{"compound": "Bi2Ru2O7", "space_group": "Fd-3m", "method": "GGA-PBEsol", "magnetization M [μB/atom]": 0.00}
{"compound": "Ba2MgH6", "space_group": "P-3m1", "method": "HSE", "magnetization M [μB/atom]": 0.00}
{"compound": "NASICON-type V2(SO4)3", "method": "r2SCAN+U", "magnetization M [μB/atom]": 0.24}
{"compound": "Ba3FeMoO7", "space_group": "I4mm", "method": "r2SCAN+U", "magnetization M [μB/atom]": 0.00}
{"compound": "pyrochlore Nd2Ti2O7", "method": "r²SCAN", "remark": "4f moments left out", "magnetization M [μB/atom]": 0.00}
{"compound": "Li3FeV4O12", "space_group": "P1", "method": "r2SCAN+U", "magnetization M [μB/atom]": 0.00}
{"compound": "Tc2N", "space_group": "P63/mmc, no. 194", "method": "r²SCAN", "magnetization M [μB/atom]": 0.00}
{"compound": "K2CuSb", "space_group": "Cmcm, no. 63", "method": "r²SCAN", "magnetization M [μB/atom]": 0.00}
{"compound": "MgTi3Ni4", "space_group": "R-3m", "method": "r²SCAN", "remark": "the magnetic order is undecided", "magnetization M [μB/atom]": 0.00}
{"compound": "Cu2FeSiSe4", "space_group": "Pmn21, no. 31", "method": "r²SCAN", "magnetization M [μB/atom]": 0.00}
{"compound": "Cd3MnTe4", "space_group": "I-42m, no. 121", "method": "r²SCAN", "magnetization M [μB/atom]": 0.00}
{"compound": "Th5AsS4", "space_group": "Immm", "method": "r²SCAN", "magnetization M [μB/atom]": 0.00}